First-principles data

| compound | system | theory | ¹⁴N NQCC [MHz] | Voronoi spin population of the atom [electrons] |
|---|---|---|---|---|
| wurtzite gallium(III) nitride | Ir(Ga) center, charge 0, spin 1, about Cs symmetry, nucleus: N with 3 Ga at 1.91 to 1.96 Å and 1 Ir at 2.04 Å, 2.04 Å from the atom with the most spin, mean of 2 alike | r²SCAN on HSE06 geometries | 0.79 | 0.153 |